Computed values

transition-state theory on rev-vdW-DF2//r²SCAN+rVV10 gives the reaction AlMe3 → AlMe2* + Me* (AlMe3 = trimethylaluminium) at a full inhibitor layer of bis(dimethylamino)dimethylsilane (bound by SiMe2(NMe2)2 + H* → SiC4H12N* + C2H7N; 1.8 per nm²), less one molecule per cell, on a-Al$_2$O$_3$ (7.2 OH/nm²) (lateral cell area 1.11 nm², under 10 Pa of gas) (remark: not checked against measurements; one patch of a glass that a learned potential made; the slab has a lower form; with estimated vibrations) a log10 of the rate constant of the reaction from the adsorbed state in s⁻¹ (250 °C) of 8.4.
transition-state theory on HSE06-D3(BJ)//r²SCAN+rVV10 gives the reaction N-H* + Hf(MeCp)2Me(OMe) → N-Hf(MeCp)2Me* + MeOH (Hf(MeCp)2Me(OMe) = methoxo(methyl)bis(methylcyclopentadienyl)hafnium) at a full inhibitor layer of butanal (bound by butanal → C4H8O*; 0.9 per nm²) on a-Si$_3$N$_4$ with 4.3 NH$_2$/nm² and 4.3 NH/nm² (lateral cell area 1.16 nm², under 10 Pa of gas) (remark: not checked against measurements; its edge-sharing tetrahedra may be unusually reactive; one patch of a glass that a learned potential made; the slab has a lower form; with estimated vibrations) a log10 of the rate constant of the reaction from the adsorbed state in s⁻¹ (250 °C) of 0.1.
transition-state theory on ωB97M-V//r²SCAN+rVV10 predicts that the reaction SiMe3(NHSiMe3) → hmds* + H* (by N-H scission, opening one of the surface's Si-O bonds; SiMe3(NHSiMe3) = hexamethyldisilazane) on a-SiO$_2$ (4.1 OH/nm²) (lateral cell area 1.45 nm², under 10 Pa of gas) (remark: r2SCAN+rVV10 missed its lab check on sticking probabilities; one patch of a glass that a learned potential made; the adsorbed and transition states count from slightly different forms of the surface; the slab has a lower form; with estimated vibrations) has a log10 of the rate constant of the reaction from the adsorbed state in s⁻¹ (250 °C) of -0.8.
transition-state theory on optB88-vdW//r²SCAN+rVV10 predicts that the reaction SiMe3Cl → SiMe3* + Cl* (SiMe3Cl = chlorotrimethylsilane) on a-HfO$_2$ (6.7 OH/nm²) (lateral cell area 1.19 nm², under 10 Pa of gas) (remark: r2SCAN+rVV10 missed its lab check on sticking probabilities; a lower path may exist; one patch of a glass that a learned potential made; with estimated vibrations) has a log10 of the rate constant of the reaction from the adsorbed state in s⁻¹ (250 °C) of 1.4.